Computed values

* amorphous InGaZnO_x (In/Ga/Zn molar ratio 1/4/1), O atom (bonded to 1 In, 1 Ga and 1 Zn; 3.51 Å from the defect) at an O vacancy holding two H (charge +2; as one H on metal and a hydroxyl; the missing O was bonded to 2 Ga and 1 Zn; nearest metals Ga at 1.9 Å, Ga at 2.2 Å, Zn at 2.6 Å, Ga at 3.0 Å and Ga at 3.6 Å): r²SCAN (remark: not checked against measurements; a learned potential made the glass; without the cell's charged background, about 0.2 eV higher per unit of positive charge; with the core hole its sign may differ) initial-state oxygen 1s core-electron binding energy minus its mean value in the film without defects -0.22 eV, ΔE_B(O 1s, initial state) with respect to the same site in the defect-free cell 0.02 eV
* interstitial O in amorphous In-Zn oxide (In:Zn = 1:2): HSE06 (remark: a learned potential made the glass; not checked against measurements; it may sooner change its charge at some sites; a lower hop is often missed) standard deviation over sites of the lowest single-hop barrier (charge -2, the spare oxide ion moves on) 0.35 eV
* amorphous InGaZnO_x (In/Ga/Zn molar ratio 1/1/2), O atom (bonded to 1 In, 1 Ga and 1 Zn; 2.96 Å from the defect) at an O vacancy holding one H (charge +1; as H on metal; the missing O was bonded to 1 Ga and 2 Zn; nearest metals Ga at 1.9 Å, Zn at 1.9 Å, Zn at 2.5 Å, Ga at 3.3 Å and Zn at 3.4 Å): r²SCAN (remark: such values missed their lab check; a learned potential made the glass) C_Q(¹⁷O) 4.28 MHz, EFG asymmetry parameter η 0.37
* near-interface H interstitial in Al2O3/Si(001), 7.9 Å into the Si from interface 2, lower (001) face of Si against Al2O3, bonded to 2 Si at charge +1 and to 1 Si at charge -1: TASK (remark: one site in one model; a metastable level in HSE06; its depth differs with its charge; the same calculation in HSE06 missed its lab check) energy of the +1/0 charge transition level above the valence-band maximum of silicon 0.66 eV
* sapphire (Al2O3), Nb at the Al position, N↑ − N↓ equivalent to 2 μB at q = 0 and 3 μB at q = -1: r²SCAN (remark: such values missed their lab check) ΔE_rel at q = 0, initial geometry q = -1 1.10 eV, Huang–Rhys factor in charge state 0, starting from the geometry of charge state -1 13, effective vibrational energy ħΩ of the charge 0 state along the 0/-1 configuration coordinate 74 meV, ΔE_rel at q = -1, initial geometry q = 0 1.07 eV, Huang–Rhys factor in charge state -1, starting from the geometry of charge state 0 13, effective vibrational energy ħΩ of the charge -1 state along the 0/-1 configuration coordinate 71 meV
* reaction Ti(N(CH3)2)2Cl2* → Ti(N(CH3)2)Cl2* + N(CH3)2* on Al-terminated Al3Ti(110) precovered with 5.0 C2H5 per nm², periodic surface cell of 1.4 square nanometres: rev-vdW-DF2 (remark: this method missed its lab check on clean surfaces' barriers; the barrier may be too high, as the path starts above the reactants' lowest state; the saddle has no imaginary mode on a rigid slab; the program warned about an electronic state; the layer rearranges into a higher form than its reference, and a lower one may exist) reaction barrier measured from the adsorbed reactant 2.39 eV, transition-state energy relative to the gas-phase reactant 1.88 eV
* HfO2 [Pca21], Mg on Hf's site next to Sc on Hf's site, charge 0, spin 1/2, about C1 symmetry, nucleus: O with 2 Hf at 2.05 to 2.07 Å and 1 Sc at 2.16 Å, 2.67 Å from the atom with the most spin: DD-PBE0 on HSE06 geometries (remark: a lower, rearranged state exists; the electron may be partly the host's own) a_iso(¹⁷O) -6.92 MHz, A_dip(¹⁷O) (A∥ = A_iso + 2A_dip) -8.91 MHz, ¹⁷O quadrupole coupling constant 0.74 MHz, local spin population from Voronoi analysis 0.050 electrons
* an extra H atom in amorphous Cu60Zr40, in one cell, at the most stable site, with nearby atoms Zr 2.07, Zr 2.12, Zr 2.12, Zr 2.14 Å away: r²SCAN (remark: a learned potential made the glass) net Bader charge of the hydrogen atom -0.73 e, approx. partial volume V_H 1.2 Å³, largest displacement of any host atom (here Zr) 0.05 angstrom
* Q³ α-cristobalite SiO2(101) surface (4.9 SiOH nm⁻²), band of the O-H stretch of weakly hydrogen-bonded OH bonded to Si (the higher in wavenumber of 2 such; 2 modes per cell) at the reacting site before the step O-SiMe3* + WF6 → O-WF5* + SiMe3F (earlier: SiMe3(NMe2) binds at O-H and loses NMe2 as HNMe2), slab model with a cell area of 1.6 nm²: PBEsol (remark: such values missed their lab check in r2SCAN+rVV10) ω_harm (intensity-weighted mean) 3575 cm-1
* (111)B-oriented InAs with a clean 2×2 surface, reaction PH2C(CH3)3(g) → PHC(CH3)3* + H* (dissociative adsorption) at two atoms of one trimer (bare As and bare As), 1.92 nm² simulation cell: rev-vdW-DF2//r2SCAN+rVV10 (remark: not checked against measurements) E_ads of the unreacted molecule (negative = bound) -0.38 eV, product energy referenced to the separated reactants -0.22 eV
* Ge–Si bond cleavage in Ge(SiH3)(OH)F-SiH3 (a cluster model of SiGe) by HF2⁻ in aqueous solution, 3 additional explicit water molecules, 1 M etchant, associative mechanism: ωB97M-V/SMD//B3LYP-D4 (remark: this method missed its lab check; the change with temperature is unreliable; ωB97M-V's barriers for Ge and SiGe are far above those from measured etch rates) Δ‡G at 80 °C (greatest increase from the reactants or any preceding local minimum) 153.5 kJ/mol, log10 of the Eyring rate constant per bond (s⁻¹) at 80 °C and 1 M etchant -9.8
* HfB2 [P6/mmm], one excess Ni atom, having replaced one B by kick-out, that B pushed off its site: r²SCAN Ni site moment, m(Ni) 0 μ_B, relaxation volume ΔV_rel 20.9 Å³, minimum Ni-B distance 1.93 angstrom